Simulation summary

DFT (LDA) gives CdHe<sub>2</sub>TiF<sub>6</sub> (Fm-3m, no. 225) (remark: doubtful) a m<sub>e</sub>* of 6.38 m_e.

DFT-r2SCAN predicts that CaSiPAs (I212121) (remark: doubtful) has a m<sub>e</sub>* of 0.50 m_e.

PBEsol+D3(BJ) predicts that ordered InGaTe<sub>1.5</sub>Se<sub>1.5</sub> (Cm, no. 8) (remark: doubtful: the gap is so narrow that the bands may be inverted) has a m<sub>e</sub>* of 0.09 m_e.

PBEsol+D3(BJ) gives GeSeSO<sub>8</sub> (Cm, no. 8) a m<sub>e</sub>* of 0.70 m_e.

AK13 predicts that ordered KSnTe<sub>0.5</sub>Se<sub>2.5</sub> (P1, no. 1) (remark: doubtful) has a m<sub>e</sub>* of 0.88 m_e.

r²SCAN+SOC predicts that Rb<sub>3</sub>Ag<sub>3</sub>Sb<sub>2</sub> (R-3m, no. 166) has a m<sub>e</sub>* of 0.34 m_e.

DFT-PBEsol predicts that TiSiO4 (I-4m2) (remark: doubtful) has a m<sub>e</sub>* of 1.06 m_e.

DFT-r2SCAN gives SrCaCdTeO<sub>6</sub> (Cm, no. 8) a m<sub>e</sub>* of 0.39 m_e.